Simulation summary

According to r2SCAN, quadruple perovskite SrCu3Ru4O12 has a formation energy of -1.3 eV/atom.

According to r2SCAN, NdIr2Si2 (P4/nmm) has a shear modulus of 73 GPa and a Young's modulus of 194 GPa.

According to r2SCAN, Ni4GeSi3 (P21/m) has a spin polarisation of the current, negative for the minority spin of 0.00 %, a lowest plasma frequency of any direction of 4.65 eV, a highest plasma frequency of any direction of 5.59 eV, a resistivity times mean free path of 13.2 10⁻¹⁶ Ω m², a resistivity times mean free path, along the best axis of 10.9 10⁻¹⁶ Ω m² and a resistivity times mean free path, along the worst axis of 16.7 10⁻¹⁶ Ω m².

At the HSE06 level, CuInSnSe4 (I-4) shows a least vertical distance from the electrons' band to the next, near its edge, in HSE06, up to 5 eV of 1.36 eV.